Calculated properties

[r2SCAN] SnCdAg2Se2S2 in #5: 1D RMS atomic displacement (S, 0 K) = 5.7 pm, 1D RMS atomic displacement (S, 300 K) = 15.1 pm, 1D RMS atomic displacement (Se, 0 K) = 4.9 pm, 1D RMS atomic displacement (Se, 300 K) = 16.2 pm, 1D RMS atomic displacement (Ag, 0 K) = 6.2 pm, 1D RMS atomic displacement (Ag, 300 K) = 24.1 pm
[r2SCAN] ScAgSe2 in #19: 1D RMS atomic displacement (Sc, 0 K) = 5.0 pm, 1D RMS atomic displacement (Sc, 300 K) = 10.6 pm, 1D RMS atomic displacement (Se, 0 K) = 4.4 pm, 1D RMS atomic displacement (Se, 300 K) = 10.5 pm, 1D RMS atomic displacement (Ag, 0 K) = 5.7 pm, 1D RMS atomic displacement (Ag, 300 K) = 19.0 pm
[r2SCAN] GaCdSbTe in #160: 1D RMS atomic displacement (Ga, 0 K) = 4.7 pm, 1D RMS atomic displacement (Ga, 300 K) = 11.8 pm, 1D RMS atomic displacement (Cd, 0 K) = 4.8 pm, 1D RMS atomic displacement (Cd, 300 K) = 14.9 pm, 1D RMS atomic displacement (Sb, 0 K) = 4.0 pm, 1D RMS atomic displacement (Sb, 300 K) = 11.0 pm
[r2SCAN] Bi2O2Se in I4/mmm: 1D RMS atomic displacement (O, 0 K) = 5.7 pm, 1D RMS atomic displacement (O, 300 K) = 9.0 pm, 1D RMS atomic displacement (Se, 0 K) = 5.0 pm, 1D RMS atomic displacement (Se, 300 K) = 12.2 pm, 1D RMS atomic displacement (Bi, 0 K) = 3.5 pm, 1D RMS atomic displacement (Bi, 300 K) = 10.3 pm
[r2SCAN] Sn3TiO8 in #71: 1D RMS atomic displacement (O, 0 K) = 5.3 pm, 1D RMS atomic displacement (O, 300 K) = 7.2 pm, 1D RMS atomic displacement (Ti, 0 K) = 3.8 pm, 1D RMS atomic displacement (Ti, 300 K) = 6.2 pm, 1D RMS atomic displacement (Sn, 0 K) = 2.9 pm, 1D RMS atomic displacement (Sn, 300 K) = 5.4 pm
[r2SCAN] tribarium silicate in #140: 1D RMS atomic displacement (O, 0 K) = 6.7 pm, 1D RMS atomic displacement (O, 300 K) = 11.8 pm, 1D RMS atomic displacement (Si, 0 K) = 4.3 pm, 1D RMS atomic displacement (Si, 300 K) = 7.6 pm, 1D RMS atomic displacement (Ba, 0 K) = 3.8 pm, 1D RMS atomic displacement (Ba, 300 K) = 9.3 pm
[r2SCAN] ZrHf3O8 in #121: 1D RMS atomic displacement (O, 0 K) = 5.5 pm, 1D RMS atomic displacement (O, 300 K) = 8.5 pm, 1D RMS atomic displacement (Zr, 0 K) = 3.3 pm, 1D RMS atomic displacement (Zr, 300 K) = 6.7 pm, 1D RMS atomic displacement (Hf, 0 K) = 2.9 pm, 1D RMS atomic displacement (Hf, 300 K) = 6.8 pm
[r2SCAN] ZnMgTeSe in #160: 1D RMS atomic displacement (Mg, 0 K) = 6.1 pm, 1D RMS atomic displacement (Mg, 300 K) = 12.7 pm, 1D RMS atomic displacement (Zn, 0 K) = 5.0 pm, 1D RMS atomic displacement (Zn, 300 K) = 12.8 pm, 1D RMS atomic displacement (Se, 0 K) = 4.6 pm, 1D RMS atomic displacement (Se, 300 K) = 11.6 pm
[r2SCAN] stannite-type InZn2CuS4: 1D RMS atomic displacement (In, 0 K) = 4.0 pm, 1D RMS atomic displacement (In, 300 K) = 9.7 pm
[r2SCAN] AgIn5Te4Se4 in P-42m (remark: By 300 K the gap moves by over half of itself, which is too much for a theory of second order): 1D RMS atomic displacement (Se, 0 K) = 4.6 pm, 1D RMS atomic displacement (Se, 300 K) = 12.4 pm, 1D RMS atomic displacement (Ag, 0 K) = 5.3 pm, 1D RMS atomic displacement (Ag, 300 K) = 17.4 pm, 1D RMS atomic displacement (In, 0 K) = 4.4 pm, 1D RMS atomic displacement (In, 300 K) = 12.9 pm
[r2SCAN] chalcopyrite zinc silicon diarsenide: 1D RMS atomic displacement (Si, 0 K) = 4.8 pm, 1D RMS atomic displacement (Si, 300 K) = 8.2 pm, 1D RMS atomic displacement (Zn, 0 K) = 4.7 pm, 1D RMS atomic displacement (Zn, 300 K) = 10.1 pm, 1D RMS atomic displacement (As, 0 K) = 4.0 pm, 1D RMS atomic displacement (As, 300 K) = 8.3 pm
[r2SCAN] CdAlAsSe in R3m: 1D RMS atomic displacement (Al, 0 K) = 5.3 pm, 1D RMS atomic displacement (Al, 300 K) = 10.1 pm, 1D RMS atomic displacement (As, 0 K) = 4.2 pm, 1D RMS atomic displacement (As, 300 K) = 9.7 pm, 1D RMS atomic displacement (Se, 0 K) = 4.4 pm, 1D RMS atomic displacement (Se, 300 K) = 11.5 pm